{"compound": "dissociation of adsorbed cyclo[CCCH2CH2CCHCHCH2] into cyclo[CCCH2CHCCHCHCH2]* and H* on Rh(211)", "method": "harmonic transition-state theory on RPBE//rev-vdW-DF2", "log10 of the forward rate constant in s⁻¹ at 200 °C": 6.7, "log10 of the forward rate constant in s⁻¹ at 300 °C": 7.8, "log10 of the forward rate constant in s⁻¹ at 400 °C": 8.6, "log10 of the backward rate constant in site⁻¹ s⁻¹ at 300 °C and unit coverages": 6.4}
{"compound": "dissociative (e,2e) reaction of gas-phase CF3SO3H leading to neutral CF2SO2OH and the F⁺ ion", "system": "parent molecule: trifluoromethanesulfonic acid", "method": "B2GP-PLYP-D3(BJ)//ωB97X-D3(BJ)", "remark": "not checked against measurements", "thermodynamic threshold energy at 0 K [eV]": 22.49}